Compound; Case; Functional; Remark; E_f(vacancy) (vs. O2 at 0 K, uncorrected) [eV]
MFM capacitor at V = 0 (film: Pca21 Hf0.5Zr0.5O2 (001), both electrodes: TiN (111) with Ti termination); 8 cation planes thick, ordered alloy, rock-salt TiN strained to fit the film, abrupt single-domain model, polarization counted from cubic fluorite, polarized from bottom to top, with one O vacancy between cation planes 4 and 5 from the bottom, on a site that is threefold in the bulk, one per 79 Å², neutral cell; PBEsol on r²SCAN+rVV10 geometries; "not checked against measurements; the film became distorted at an interface"; 6.37
ferroelectric orthorhombic (Pca2_1) Hf0.5Zr0.5O2(111) sandwiched between short-circuited Rh(111) electrodes; 6 cation planes thick, ordered alloy, fcc Rh strained to fit the film, abrupt single-domain model, polarization counted from cubic fluorite, polarized from bottom to top, with one O vacancy just above cation plane 5 from the bottom (by its place in the cubic fluorite), on a site that is fourfold in the bulk, one per 45 Å², neutral cell; RPBE on r²SCAN+rVV10 geometries; not checked against measurements; 4.82